## ordered Mg₀.₅Zn₀.₅Se (space group P4̄m2), Sn_Se, an ordered alloy
DD-RSH-CAM results
remark: this charge state isn't settled
shortest Sn–Se bond length, q = +4: 2.73 Å
Sn displacement from the ideal lattice site, charge state +4: 1.84 Å
shortest Sn–Se bond length, q = +3: 2.73 Å
Sn displacement from the ideal lattice site, charge state +3: 1.44 Å
shortest Sn–Zn bond length, q = +2: 2.68 Å
Sn displacement from the ideal lattice site, charge state +2: 1.28 Å